Computed values

[GGA-PBEsol] TaWCo6 intermetallic (No. 123): volume = 11.3 Å³ per atom
[GGA-PBE] Ni2CuZn (Fm-3m): formation energy = -0.11 eV per atom
[DFT-LDA] BiSb3Se4Te2 (Pm), sheet, 1 layer: electron affinity = 4.85 eV
[MACE-MPA-0 (machine-learned potential)] TiW (Cmmm): formation energy = -0.02 eV per atom
[GGA-PBE] orthorhombic ZnGeN2 (Pna21), (100) surface, 8.3 Å film: mean distance to the nearest neighbour = 1.851 Å, distance between the film's outermost nuclei = 6.685 Å, shortest distance between two atoms = 1.769 Å
[DFT-LDA] bcc Fe, (111) surface, 6.5 Å film: work function = 3.89 eV [observed: work function = 4.81 eV (bcc, single crystal, (111) face, photoemission)]
[PET-OMat-S (machine-learned potential)] SnGe2 (tin germanide) (No. 44), (010) surface, 6.4 Å film, hydrogen-capped: surface energy relative to the bulk and H2 molecules = 0.344 J/m²
[DFT-LDA] ZrGe (zirconium germanide) (No. 62), (100) surface, 10.5 Å film: calculated band gap = 0.00 eV [observed: bulk ZrGe (Pnma): band gap = 0 eV (metallic, no gap)]
[PBE+D3(BJ)] Se2S (C2) (remark: doubtful): static dielectric constant = 15.3
[GGA-PBE] Ga2AlAs2Sb (No. 8), neutral Ga self-interstitial, 36-atom cell, from the pure elements (remark: doubtful): formation energy = 1.40 eV
[RPBE] InGa2As3 (indium gallium arsenide) (No. 146), Ti substituting for In (site 2 of 2), 1 in 4: net spin moment of the cell = 0.913 μB, largest spin moment on one atom = 0.583 μB
[SevenNet-l3i5+D3(BJ) (machine-learned potential)] MgO (Fm-3m), (110) surface, 4.5 Å film: surface energy = 2.69 J/m² [observed: MgO (Fm-3m): surface energy = 1.2 J/m² (298 K)]
[r2SCAN meta-GGA] Pd4TeSe7 (R3): density of states within about 0.4 eV of the Fermi level = 0.536 states/eV per atom, energy of mixing from PdTe2 and PdSe2 in the Pa-3 structure = 5.546 meV/atom
[GGA-PBE] Ge3CSi12 (No. 146): formation energy = 0.25 eV per atom
[r2SCAN meta-GGA] Ta2O5 (tantalum oxide) (No. 65), (010) surface, 19.5 Å film: electron affinity = 4.54 eV [observed: Ta2O5 (phase not stated): electron affinity = 3.3 eV]
[GGA-PBEsol] SbSe3 (No. 123), (100) surface, 11.6 Å film: mean distance to the nearest neighbour = 2.710 Å, distance between the film's outermost nuclei = 8.870 Å, shortest distance between two atoms = 2.522 Å